{"formula": "the reaction H2O2* → 2 OH* on Rh(111) precovered with 1.9 (MeCp) per nm²", "case": "1.57 nm² cell", "xc": "r²SCAN+rVV10//rev-vdW-DF2", "remark": "the same calculation in rev-vdW-DF2 missed its lab check on clean surfaces' barriers; the slab's lower magnetic state isn't used; the clean surface's value is doubtful; the clean surface's cell may differ in width", "ΔΔE_TS (covered − clean, each vs. gas phase) [eV]": 0.02}